FeF3 (space group I41/amd), Co substituting for Fe, 1 in 8 by DFT-r2SCAN → net spin magnetization integrated over the cell 1 Bohr magnetons, maximum atom-resolved spin moment 4.155 Bohr magnetons
double perovskite CoSr2TeO6, Mn on the Co site, sublattice concentration 1/4 by DFT-r2SCAN → net spin magnetization integrated over the cell 14 Bohr magnetons, maximum atom-resolved spin moment 4.280 Bohr magnetons
rhombohedral TiBaO3, Cu on the Ti site, sublattice concentration 1/9 by DFT-r2SCAN → net spin magnetization integrated over the cell 3 Bohr magnetons, maximum atom-resolved spin moment 0.987 Bohr magnetons
AuCrSe4 (space group P2/m, no. 10), Ta on the Cr site, sublattice concentration 1/4 by WC (remark: doubtful: the moment doesn't fit the electron count, so bands are partly filled on this k-mesh) → net spin magnetization integrated over the cell 2.646 Bohr magnetons, maximum atom-resolved spin moment 3.064 Bohr magnetons
HfAuAl (space group F-43m), neutral Al-on-Au antisite, 48-atom cell by r2SCAN+D3(BJ)-ATM (remark: doubtful: the moment doesn't fit the electron count, so bands are partly filled on this k-mesh) → net spin magnetization integrated over the cell 1.25 Bohr magnetons, maximum atom-resolved spin moment 0.080 Bohr magnetons
CuK3C4N4 (space group R3c, no. 161), neutral N vacancy defect (site 1 of 2), 24-atom simulation cell by PBEsol+SOC → net spin magnetization integrated over the cell 3 Bohr magnetons, maximum atom-resolved spin moment 1.102 Bohr magnetons, largest absolute orbital contribution to an atom's magnetic moment 0.004 Bohr magnetons
mullite-type Fe4Bi2O9, Cl on the O site (site 1 of 4), sublattice concentration 1/18 by r2SCAN+rVV10 (remark: not the ground state) → net spin magnetization integrated over the cell 39 Bohr magnetons, maximum atom-resolved spin moment 4.065 Bohr magnetons
m-VLaO4, Ru on the vanadium site, sublattice concentration 1/4 by DFT-PBEsol → net spin magnetization integrated over the cell 1 Bohr magnetons, maximum atom-resolved spin moment 0.468 Bohr magnetons
FeLa2LiO6 (space group R-3, no. 148), W on the Fe site, sublattice concentration 1/4 by AM05 (remark: not the ground state) → net spin magnetization integrated over the cell 8 Bohr magnetons, maximum atom-resolved spin moment 2.083 Bohr magnetons
In2Ga6N7As (space group P3m1), neutral In vacancy (site 1 of 2), 48-atom cell by WC (remark: doubtful: the moment doesn't fit the electron count, so bands are partly filled on this k-mesh) → net spin magnetization integrated over the cell 1.789 Bohr magnetons, maximum atom-resolved spin moment 0.216 Bohr magnetons
InCd2AgS4 (space group I-42m, no. 121), Ti on the In site, sublattice concentration 1/5 by DFT-r2SCAN → net spin magnetization integrated over the cell 0.999 Bohr magnetons, maximum atom-resolved spin moment 0.809 Bohr magnetons
Bi2Sb2S3Te3, Pb on the Bi site in a sheet, sublattice concentration 1/4 by SCAN+rVV10 (remark: doubtful) → net spin magnetization integrated over the cell 1 Bohr magnetons, maximum atom-resolved spin moment 0.114 Bohr magnetons